{"compound": "PtI₃Cl", "space_group": "Cc, No. 9", "method": "DFT-HSE06", "computed min. direct gap [eV]": 1.12}
{"compound": "AgLuPbF₆", "space_group": "Imm2, No. 44", "method": "DFT-HSE06", "computed min. direct gap [eV]": 5.15, "crystallographic density Dx [g/cm^3]": 7.28, "decomposition energy ΔEd (compound minus competing phases) [meV per atom]": 19}
{"compound": "Na3VS4", "space_group": "P-421c", "method": "DFT-HSE06", "computed min. direct gap [eV]": 1.99}
{"compound": "PbGeF₈", "space_group": "R3̄, No. 148", "method": "DFT-HSE06", "computed min. direct gap [eV]": 4.21}
{"compound": "CuFeO(AsO4)", "space_group": "C2/c", "method": "r2SCAN+rVV10", "computed min. direct gap [eV]": 1.22}
{"compound": "Ba2SrNb2O8", "space_group": "P21", "method": "DFT-r2SCAN", "computed min. direct gap [eV]": 5.09}
{"compound": "HgCdS2", "space_group": "P-4m2", "method": "DFT-HSE06", "computed min. direct gap [eV]": 1.19}
{"compound": "MnAs₂O₇", "space_group": "P2₁, No. 4", "method": "r2SCAN+U", "computed min. direct gap [eV]": 2.06}